{"formula": "Al5Co2MnPtNi", "sg": "Pm", "xc": "DFT-PBEsol", "volume [Å³ per atom]": 12.1}
{"formula": "K₂TaNbO₆", "sg": "P4/mmm", "case": "at 2 GPa", "xc": "rSCAN", "theoretical smallest direct gap [eV]": 2.415}
{"formula": "Ga₂Al₂AsSb₃", "sg": "R3m", "xc": "B3LYP", "theoretical band gap [eV]": 1.31}
{"formula": "SnAl₂HfO₆", "sg": "R3", "xc": "MACE-MPA-0 (machine-learned potential)", "bulk modulus [GPa]": 159}